Simulation summary

Within HSE06, Mn8N (space group Fm-3m) (remark: doubtful) is found to have a net magnetic moment μ of 0.79 μB/atom.
Within r2SCAN, Zr3Co2In3 (space group P-62m) is found to have a computed VBM–CBM gap of 0.00 eV.